First-principles data

We ran HSE06 on N on O's site next to Ta on Zr's site in monoclinic ZrO2 [P21/c] (charge -1, spin 1/2, on the O site with 4 Zr at a mean 2.21 Å, about C1 symmetry, nucleus: N with 1 Ta at 2.11 Å and 3 Zr at 2.12 to 2.19 Å, part of the defect, 2.11 Å from the atom with the most spin) and found that its local p-channel spin population (PAW-sphere projection) is -0.009 electrons.